Within rev-vdW-DF2, NH adsorbed on Mo/N-terminated β-Mo2N(001) is found to have a net Bader charge of the adsorbate of -0.95 e, a change in work function due to adsorption of one adsorbate per 1.08 nm² of -0.17 eV and a top harmonic vibrational frequency of the adsorbed species of 3289 1/cm. the gas-phase ligand exchange Ga(CH3)3 + AlH3 → GaH(CH3)2 + AlH2(CH3) was studied in ωB97X-D3(BJ), where its Δ_rS(298 K, 1 bar) equals 24.0 J/(mol K) and its ΔZPE_rxn equals 1.5 kJ mol⁻¹.